First-principles data

Calculations on RbYSeTe in R3m with PET-MAD-S 1.6 (machine-learned potential) yield a bulk modulus of 24 GPa.
With PET-OMat-S (machine-learned potential), we obtain for La3ZnAl3Si2 in P-62m a bulk modulus of 68 GPa.
Calculations on Zn$_2$HgSbI$_3$ in No. 6 with PET-OMAD-S (machine-learned potential) yield a bulk modulus of 15 GPa.
With PET-OMat-S (machine-learned potential), we obtain for Ir6Cd3Al2Ga in Cmmm a bulk modulus of 182 GPa.
With DFT-PBEsol, we obtain for ordered Na$_{0.5}$K$_{1.5}$S in No. 115 a bulk modulus of 22 GPa.
With PET-OMat-S (machine-learned potential), we obtain for Ti$_3$RuRh$_2$ in No. 123 a bulk modulus of 186 GPa.
Calculations on TaMo$_2$N$_3$ in No. 155 with PET-OMat-S (machine-learned potential) yield a bulk modulus of 362 GPa.
Calculations on ScPtAs in No. 216 with MACE-MPA-0 (machine-learned potential) yield a bulk modulus of 120 GPa.
With DFT-HSE06, we obtain for Ta$_2$W$_4$Nb in No. 166 a bulk modulus of 269 GPa.
With PET-OMat-S (machine-learned potential), we obtain for Ge$_2$Nb$_4$GaSiSb$_4$ in No. 121 a bulk modulus of 118 GPa.
With PET-OMAD-S (machine-learned potential), we obtain for WVSiGe$_3$ in No. 8 a bulk modulus of 170 GPa.
Calculations on YGa$_4$AlAs$_6$ in No. 156 with MACE-MPA-0 (machine-learned potential) yield a bulk modulus of 61 GPa.
With GFN1-xTB (tight binding), we obtain for TlGa3Al2P6 in P3m1 a bulk modulus of 63 GPa.
With rigid-ion Morse (force field), we obtain for Sr$_2$SiO$_4$ in No. 11 a bulk modulus of 49 GPa.
Calculations on MgCd$_2$STe$_2$ in No. 8 with DFT-PBEsol yield a bulk modulus of 45 GPa.
With DFT-PBEsol, we obtain for MgHfSe$_3$ in No. 148 a bulk modulus of 65 GPa.